Within r2SCAN+rVV10, the P21/c monoclinic phase of HfO<sub>2</sub> with Al dopants on 12.5% of cation sites and Ta co-dopants on 12.5% (stress-free, one quasi-random Hf24Al4Ta4O64 cell) is found to have an effective coordination number of aluminum of 5.2, an average bond length l<sub>av</sub> of Al of 1.928 Å, an effective coordination number of hafnium of 6.6, an average bond length l<sub>av</sub> of Hf of 2.113 Å, an effective coordination number of tantalum of 6.4 and an average bond length l<sub>av</sub> of Ta of 2.030 Å.

Ru(10-15) bearing a Cp adlayer (1.69 nm² cell) was studied in optB88-vdW//rev-vdW-DF2 (remark: not checked against measurements), where its average formation energy per adsorbate at a coverage of 4.1 nm⁻², relative to gas-phase CH<sub>4</sub> and H<sub>2</sub> equals 4.45 eV.

Co on Sn's site in rutile SnO2 [P42/mnm] was studied in r2SCAN, where its Bader charge on Co for defect charge state q = +1 equals 1.80 e and its Bader charge on Co for defect charge state q = 0 equals 1.73 e.

Within rev-vdW-DF2//r2SCAN+rVV10, HBr precursor or reactant on an unpassivated monoclinic HfO<sub>2</sub>(-111) surface (coverage 0.76 per nm², reacted: split into Br (on Hf) and H (on O), 1 Br-H bond opened) (remark: not checked against measurements; other products may be lower) is found to have a reactive adsorption energy from the gas (negative if exothermic) of -1.97 eV.

An ordered monolayer of the thiol C8H18S (R-SH → RS* + ½ H2, R = octyl) on bare Ir(111) (4.49 molecules per nm², 2 per cell) was studied in r2SCAN+rVV10 on rev-vdW-DF2 geometries (remark: not checked against measurements), where its work function of the bare surface equals 5.64 eV.

Within r2SCAN, a Zn atom (bonded to 4 O at 1.96 to 2.05 Å) (the lower in coupling of 2 such) in non-crystalline In–Ga–Zn oxide with [In]:[Ga]:[Zn] = 1:1:4 (defect-free, quenched sample 4) (remark: such values missed their lab check; a learned potential made the glass) is found to have a ⁶⁷Zn quadrupolar coupling constant C_Q of 17.5 MHz and a quadrupole asymmetry parameter η of 0.47.

Within LAK + Boltzmann transport with a constant mean free path, D019 Rh<sub>3</sub>Mo [No. 194] (r2SCAN structure) (remark: the same calculation in r2SCAN missed its lab check) is found to have a Hall carrier density at 295 K from the absolute value of the average Hall coefficient of 6.61 ×10²² cm⁻³ and a carrier Hall mobility normalised to a mean free path of 1 nm at 295 K of 1.05 cm² V⁻¹ s⁻¹.

the gas-phase conversion of SiH(CH<sub>3</sub>)<sub>3</sub> to CH<sub>3</sub>SiH(CH<sub>3</sub>)SiH<sub>3</sub> via silylation by Si<sub>2</sub>H<sub>6</sub> with release of SiH<sub>3</sub>CH<sub>3</sub> was studied in PBE0-D3(BJ)//ωB97X-D3(BJ) (remark: not checked against measurements), where its enthalpy barrier at 298 K with respect to the free reactants on the singlet potential energy surface equals 322.4 kJ/mol.

the reaction H2O* + I* → HI* + OH* on Mo(111) was studied in r2SCAN+rVV10//rev-vdW-DF2 (remark: the same calculation in rev-vdW-DF2 missed its lab check), where its E<sub>a</sub> relative to separately adsorbed reactants equals 1.68 eV.

the reaction [MoOF(OH)<sub>2</sub>(H<sub>2</sub>O)<sub>2</sub>] + HF ⇌ [MoOF<sub>2</sub>(OH)(H<sub>2</sub>O)<sub>2</sub>] + H<sub>2</sub>O in aqueous solution was studied in ωB97M-V/SMD//B3LYP-D4 with 12 explicit outer waters (remark: not checked against measurements, and ωB97M-V/SMD's mean absolute error on binding constants is 1.8 log units), where its log K value for the reaction at 25 °C equals 3.3 and its standard molar Gibbs energy of reaction at 25 °C equals -18.8 kJ/mol.

Within HSE06-D3(BJ)//r2SCAN+rVV10 with a ωB97M-V cluster correction, the etch step (*O)SiF3 + CHF3(g) → *OCHF2 + SiF4(g) (CHF3 breaking the last Si-O back bond; once the site has reacted with 2 HF) on (101) surface of α-cristobalite SiO<sub>2</sub> with a single-silanol density of 4.9 nm⁻² (1.63 nm² cell) (remark: r2SCAN+rVV10 missed its lab check on barriers) is found to have an intrinsic activation barrier (referenced to the adsorbed reactants) of 2.61 eV, a barrier height relative to the separated reactants of 2.33 eV, a reverse barrier from the adsorbed products of 2.71 eV and an overall energy barrier (largest increase from any state to a subsequent one, including desorption) of 2.61 eV.

An O atom (neighbours In at 2.09 Å (which has 6 O), In at 2.09 Å (4 O), In at 2.10 Å (6 O); 2.4 Å from the defect) at interstitial H (charge -1; as H on metal; nearest metals Ga at 1.7 Å, Ga at 1.8 Å, In at 2.7 Å, Zn at 3.0 Å and Ga at 3.3 Å) in non-crystalline In–Ga–Zn oxide with [In]:[Ga]:[Zn] = 2:1:2 was studied in HSE06 on r2SCAN geometries (remark: such values missed their lab check; a learned potential made the glass; usually not the lowest form at this charge), where its ¹⁷O QCC (C_Q) equals 5.81 MHz and its quadrupole asymmetry parameter η equals 0.55.

gaseous [Ca(NEt2)2]2 was studied in PBE0-D3(BJ), where its shortest Ca-N distance, centre to ligand equals 2.225 Å, its upper end of the range of central Ca to ligand N distances equals 2.538 Å, its IAO charge on the central Ca equals 1.75 e, its net Bader charge on the Ca center equals 1.55 e and its M–M distance, where M is the central atom equals 2.986 Å.

Within HSE06, a Ge-site vacancy in rutile germanium(IV) oxide (charge -3, spin 1/2, about C1 symmetry, nucleus: Ge with 6 O at 1.74 to 1.97 Å, 1.91 Å from the atom with the most spin) (remark: the isotropic part lacks core polarization) is found to have an isotropic ⁷³Ge hyperfine constant of 10.3 MHz and a ⁷³Ge anisotropic hf coupling A<sub>aniso</sub> (A∥ = A<sub>iso</sub> + 2A_aniso) of 0.34 MHz.

Zn-doped zincblende Al<sub>0.75</sub>Sc<sub>0.25</sub>N (12.5% cation substitution) with charge-compensating vacancies on 4.17% of the N sites (stress-free, one quasi-random Al30Sc12Zn6N46 cell) was studied in r2SCAN+rVV10, where its crystal volume per cation-sublattice site equals 23.17 Å³.

zincblende Al<sub>0.83</sub>Sc<sub>0.17</sub>N doped with O on 6.25% of anion sites and compensated by vacancies on 2.08% of cation sites (stress-free, one quasi-random Al39Sc8N45O3 cell) was studied in r2SCAN+rVV10 (remark: not checked against measurements), where its total energy difference with respect to the wurtzite phase equals 73.5 meV per formula unit.

Within r2SCAN+rVV10, polar orthorhombic (Pca21) Hf0.5Zr0.5O2 ((001) film at +2% biaxial strain, one quasi-random Hf16Zr16O64 cell) (remark: not checked against measurements) is found to have an average clamped static dielectric constant of 25.3, an out-of-plane static relative permittivity of the film, strain-clamped of 25.7, an average high-frequency dielectric constant ε<sub>∞</sub> of 4.89, a long-axis (a) static dielectric constant, strain-clamped of 21.3, a κ along b (static, fixed strain) of 28.8 and an ε<sub>33</sub>^S (static, polar axis c) of 25.7.

Within ωB97M-V//ωB97X-D3(BJ), gaseous IrH2Cl2⁺ (triplet, cation of: dichlorodihydridoiridium) (remark: the singlet is spin-contaminated, so the true gap is probably about twice this) is found to have an E(singlet) − E(triplet) of 0.51 eV.

Os substituting for Zr in m-zirconium(IV) oxide (net spin 1 μB at charge -3 and 0 μB at charge -4, in a metastable form at charge -4) was studied in r2SCAN (remark: one charge is never the lowest (negative U); it has rearranged away from the named sites; one charge would lose its carrier to a band; the host also self-traps holes; such values missed their lab check), where its emission bandwidth at 0 K for hole capture by a center of charge -4 equals 0.46 eV.

Within rev-vdW-DF2, the band of the antisymmetric deformation of CH3 bonded to Si (6 modes per cell) at the reacting site after the step N-H* + SiMe3(NMe2) → N-SiMe3* + HNMe2 on Si(100)-(2×1) with 0.5 ML NH<sub>2</sub> and 0.5 ML H (one of each on every dimer, NH<sub>2</sub> all on one side of the row) (1.2 nm² cell) (remark: not checked against measurements; the product may have lower forms) is found to have an IR band intensity per simulation cell (electric field along the surface normal) of 8.4 km/mol.

Within HSE06 on r2SCAN+rVV10 geometries, HfO<sub>2</sub>:Fe (Pca2₁, 12.5% cation-site substitution, 3.12% of O sites vacant for charge balance) (stress-free, one quasi-random Hf28Fe4O62 cell, uniform polarization reversal with oxygen crossing the cation planes, through Pbcm) (remark: includes an atom's hop to another site) is found to have a theoretical bandgap (at the transition state) of 3.60 eV.

Within PBEsol, Zn/Ti co-substituted wurtzite AlN with cation-site fractions of 8.33% Zn and 8.33% Ti ((0001) film at -1% biaxial strain, one quasi-random Al40Zn4Ti4N48 cell) (remark: not checked against measurements) is found to have an a of 3.113 Å and a unit-cell edge c of 5.030 Å.

Within HSE06 on r2SCAN geometries, a Zn atom (neighbours O at 1.88, 1.94, 2.05 and 2.06 Å; nearest metal Zn at 2.91 Å; 4.56 Å from the defect) at an O vacancy (charge +1; the missing O was bonded to 1 In and 2 Ga; nearest metals Ga at 1.7 Å, In at 2.2 Å, Ga at 2.5 Å, Zn at 3.0 Å and Ga at 3.5 Å) in amorphous InGaZnO4 of low density (5.53 g/cm³) (remark: not checked against measurements; a learned potential made the glass; it may ionize in a larger cell; the isotropic part lacks core polarization; this form is never the stable one in HSE06) is found to have an isotropic ⁶⁷Zn hyperfine coupling constant of 21.6 MHz, a smallest-magnitude principal value of the ⁶⁷Zn hyperfine tensor of 20.8 MHz, a ⁶⁷Zn HFC tensor principal value of intermediate magnitude of 20.9 MHz and a principal ⁶⁷Zn HFCC (largest in magnitude) of 23.0 MHz.

Within r2SCAN + transition-state theory with a kT/h prefactor, an O vacancy near the interface of amorphous Al2O3 on amorphous InGaZn4O7 (0.2 Å into the amorphous InGaZn4O7 from interface 2, total charge 0, reaction: the O vacancy + H2 → 2 H on its cations) (remark: one path at one site in one model; not checked against measurements) is found to have a log10 of the zero-point-energy-corrected forward reaction frequency in Hz (s⁻¹) at 125 °C of 3.0, a log10 of the zero-point-energy-corrected forward reaction frequency in Hz (s⁻¹) at 400 °C of 7.3, a decadic logarithm of the ZPVE-corrected rate constant of the reverse reaction in s⁻¹ at 125 °C of 0.2 and a decadic logarithm of the ZPVE-corrected rate constant of the reverse reaction in s⁻¹ at 400 °C of 5.6.

Within r2SCAN+rVV10, the reaction C2H2(g) → C2H2* (addition to dangling bonds; one C atom bonds to each site) at the two atoms of one dimer (bare Ge and bare Ge) on clean Ge(001)-2×1 (2.56 nm² cell) is found to have a shorter of the two new C-Ge bond distances in the product of 1.97 Å and a bond length d_C–Ge in the reaction product (longer of two new bonds) of 1.99 Å.

Within HSE06, near-interface Ga vacancy in a pseudomorphic Al<sub>0.5</sub>Ga<sub>0.5</sub>N/GaN(0001) heterostructure (6.0 Å into the Al0.5Ga0.5N from interface 2, the N face, (000-1), of GaN against Al0.5Ga0.5N, at a site bonded to 4 N) (remark: one site in one model; a metastable level; a broken-symmetry spin state; this method missed its lab check) is found to have an E<sub>t</sub> − E<sub>v</sub> (+1/0), GaN of 0.47 eV, a thermodynamic transition level (+1/0), energy below the conduction band edge of GaN of 2.74 eV, an E<sub>t</sub> − E<sub>v</sub> (+1/0), Al<sub>0.5</sub>Ga<sub>0.5</sub>N of 0.94 eV and a thermodynamic transition level (+1/0), energy below the conduction band edge of Al<sub>0.5</sub>Ga<sub>0.5</sub>N of 3.21 eV.

Within RPBE ΔSCF on r2SCAN+rVV10 geometries, a surface Ti atom (bonded to 5 N, and to O of the adsorbate; 0.5 Å above the adsorbate-free surface's top heavy atom; one of 3 alike) beside reacted O3 (split into 3 × O (on Ti)) on clean TiN(100) (coverage 0.86 per nm²) (remark: its lab check passed, but had no case like this; its calibration, in a metal, may not carry over; other products may be lower) is found to have an E<sub>B</sub>(Ti 2p3/2) (E<sub>F</sub> = 0, calibrated to one experimental line) of 454.81 eV.

the pre-reactive complex in the gas-phase reaction of HF with Si(OCH<sub>3</sub>)(OSiH<sub>3</sub>)<sub>3</sub> to give Si(OH)(OSiH<sub>3</sub>)<sub>3</sub> and CH<sub>3</sub>F (singlet; second reactant: a molecular model of a methoxy group; surface modeled: silica) was studied in PW6B95-D3(BJ)//ωB97X-D3(BJ) (remark: not checked against measurements), where its ΔH_298 with respect to the isolated reactants equals -32.8 kJ/mol.

polar orthorhombic (Pca21) Hf0.5Zr0.5O2 with Sn on 6.25% of the cation sites ((001) film at +2% biaxial strain, one quasi-random Hf15Zr15Sn2O64 cell, single domain, axis 1 the long one and 3 along the polarization as counted from fluorite) was studied in r2SCAN+rVV10, where its frozen-ion piezoelectric constant e33 equals 0.56 C m⁻², its relaxed-ion minus clamped-ion piezoelectric constant e33 equals -2.98 C m⁻² and its clamped-ion elastic constant C33 equals 420 GPa.

Within DLPNO-CCSD(T)/CBS//B3LYP-D4 plus ωB97M-V/SMD solvation, the aqueous cleavage of the B-N bond of B(OH)2-NHBH2 (a cluster model of boron nitride) by OH⁻ (3 further explicit waters, etchant at 1 mol/L, associative path) (remark: this method missed its lab check) is found to have a G<sub>rel</sub> of the reactant complex (RC) at 25 °C, with the infinitely separated reactants set to zero of 3.8 kJ/mol, a relative Gibbs energy of TS1 (B-O bond forming and H transfer, 25 °C, separated reactants taken as zero) of 50.6 kJ/mol, a G<sub>rel</sub> of the intermediate (adduct, 25 °C, separated reactants as reference) of -8.8 kJ/mol, a ΔG(TS2, B–N cleavage + H transfer) vs. separated reactants at 25 °C of 78.7 kJ/mol and a relative Gibbs energy of the post-reaction complex (25 °C, separated reactants as zero) of -34.9 kJ/mol.

decomposition of chemisorbed SiH into hydrogen and silicon adatoms on Rh(211) pre-covered with 20.6 silicon atoms per nm² (1.07 nm² cell) was studied in rev-vdW-DF2 (remark: the layer has a lower arrangement that the search missed; the barrier may be too high, as the path starts above the reactants' lowest state; counts from the reactant's rearranged layer; the top may be too high, as its layer is in a higher form than the reactant's; a lower path, on which other bonds change too, may exist), where its d(Si–H) at the transition state for the bond being cleaved equals 2.24 Å, its TS imaginary mode frequency with a frozen slab (absolute value) equals 133 cm⁻¹, its net QTAIM charge on the adsorbate in the transition state equals -0.34 e and its zero-point energy contribution to the forward activation barrier equals -0.04 eV.

Within rev-vdW-DF2, solid Sc(C7H9O2)3 (C7H9O2 has SMILES CC(=O)C1=C([O-])CCC1) (molecular crystal, space group P21/c, 4 formula units per primitive cell, hypothetical packing copied from the Al analogue) is found to have an average Sc–O bond length of 2.105 Å, a shortest intermolecular d(O···H) of 2.26 Å, a shortest intermolecular d(C···H) of 2.53 Å and a shortest H···H contact between neighboring molecules of 2.20 Å.